PBEsol predicts that tetragonal FeCo2Al3(110) surface in P4/mmm (4.0 Å thick film) has an average distance from each atom to its closest neighbor of 2.423 Å, a height difference between the highest and lowest nuclei in the film of 2.485 Å and a shortest interatomic distance d_min of 2.410 Å.
LDA gives Sn substituting for Sb in La2YSb2 in P4/mbm (1 in 16) (remark: doubtful: it includes the strain energy of another functional's geometry) a ΔE_sub of 0.67 eV.
r2SCAN gives La3HfBi5 in P63/mcm an electronic DOS in a window of about ±0.4 eV centered on the Fermi energy of 0.288 states/eV per atom.
r²SCAN+D3(BJ) predicts that a neutral Au-on-La antisite (site 1 of 3) in orthorhombic La5Rh2Au in Fmmm (32-atom supercell, elemental reference states) has a formation energy of -1.55 eV.